Q: What does r²SCAN give for MgGaAlO4 (P4122) (remark: signs depend on the cell's orientation)?
A: The electro-optic coefficient r$_{41}$ is 0.00 pm/V.

Task: estimate the r2SCAN+rVV10 result for BeMgTe$_2$ (Pmn2$_1$).
Answer: phonon cutoff frequency 475 cm⁻¹, highest LO phonon frequency at Γ 475 cm⁻¹, average phonon frequency 213 cm⁻¹, Debye temperature Θ$_D$ based on the mean phonon frequency ⟨ω⟩ 408 K, width of the widest forbidden frequency range between phonon bands 101 cm⁻¹ and vibrational zero-point energy 39.6 meV atom⁻¹